Simulation summary

Calculations on the removal of one surface atom as SiF2(g) on Si(100)-(2×1):Cl (one Cl on each dimer atom) with 1.7 Cl per nm² replaced by F (surface unit cell of 1.18 nm²) with RPBE//r2SCAN+rVV10 (remark: not checked against measurements; an upper bound) yield a lowest-energy removal cost among the sites examined, any ligands taken off the surface of 4.11 eV. With r2SCAN+rVV10, we obtain for the removal of one surface atom as SiH4(g) on (010) surface of NiSi (indexed in Pnma with b as the shortest axis), initially clean, following adsorption of 28.3 hydrogen atoms per nm² (surface unit cell of 1.13 nm²) (remark: not checked against measurements; a rebuilt layer, which a real surface needn't reach; an upper bound; the starting surface has a lower form) a lowest-energy removal cost among the sites examined, any ligands taken off the surface of 1.16 eV.